Crystal, System, Theory, Remark, Adsorption energy (negative if bound) [eV]
Si₂Cl₆ on an amorphous SiO₂ film surface with [OH] = 4.1 nm⁻², "intact molecule, surface coverage 0.69 nm^-2", RPBE-D3//r2SCAN+rVV10, "the same calculation in r2SCAN+rVV10 missed its lab check; one small patch, and a learned potential made the glass; the surface is metastable, as it has a lower form", -0.72